Computed values

PtS (P6_3mc) was studied in RPA@r²SCAN, where its energy relative to the P42/mmc structure equals 583.9 meV/atom.
Within EAM (force field), FeNi (R-3m) is found to have an energy relative to the P42/mmc structure of -8.80 meV/atom.
AuVTi2 (P4/mmm) was studied in TPSS (remark: doubtful: it includes the strain energy of another functional's geometry), where its energy relative to the P42/mmc structure equals 10.35 meV/atom.